First-principles data

Q: What does HSE give for cubic AlN in F-43m (at 6 GPa)?
A: The calculated band-gap energy is 4.66 eV.
In the lab, AlN (zincblende, F-43m) at ambient pressure shows a band gap of 5.34 eV.

Q: What does GGA-PBEsol give for CdHgBe2Te4 in P3m1?
A: The K_0 is 47 GPa.

Q: What does vdW-DF-cx give for orthorhombic Fe2MnGe3 in Cmmm (remark: doubtful: it includes the strain energy of another functional's geometry)?
A: The E_f is -0.18 eV atom⁻¹.

Q: What does HSE06+D3(BJ) give for Bi2S2ICl in Pm?
A: The ω_max(Γ) of the simulation cell is 265.1 cm-1 and the energy relative to the composition-weighted average of BiSCl and BiSI in their P3m1 forms is 9.138 meV per atom.

Q: What does SCAN+rVV10 give for monoclinic InAsS in P21/m?
A: The E_f is -0.45 eV atom⁻¹.

Q: What does PET-OMAD-S (machine-learned potential) give for rhombohedral Al2Ga3P3N2 in R3m?
A: The lowest ω_opt(Γ) (< 0 if imaginary) is 58.87 cm-1.

Task: estimate the HSE06+D3(BJ) result for rhombohedral VS2 in R-3m (+1.6% isotropic strain within the (0001) plane).
Answer: lowest ω_opt(Γ) (< 0 if imaginary) 232.8 cm-1

Task: estimate the GGA-PBEsol result for orthorhombic PdKRbBr4 in Pmmm (at 3 GPa) (remark: without LO-TO splitting).
Answer: highest optical phonon frequency at Γ 266 cm-1

Q: What does HSE12s give for tetragonal ordered Hf1.5Zr0.5Sn in P-4m2 (-1.5% isotropic strain within the (001) plane)?
A: The cell volume per atom is 22.2 Å3/atom.

Q: What does v2-sregTM give for trigonal WTaSe2Te2 in P3m1 (+1% isotropic strain within the (0001) plane)?
A: The DOS near E_F (about ±0.2 eV) is 0.501 states/eV per atom.

Q: What does SevenNet-l3i5 (machine-learned potential) give for orthorhombic Mg2BaS3 in Immm?
A: The cell volume per atom is 23.4 Å3/atom.

Q: What does r²SCAN give for LiBSe2 in I-42d (at 3 GPa)?
A: The length of lattice vector a is 5.612 Å, the c-axis length is 8.618 Å, the mass per unit volume is 4.300 g cm⁻³, the mean distance to the closest neighbouring atom is 2.166 Å, the distance from lithium to the closest atom in its first coordination shell is 2.493 Å and the maximum first-shell bond length around lithium is 2.493 Å.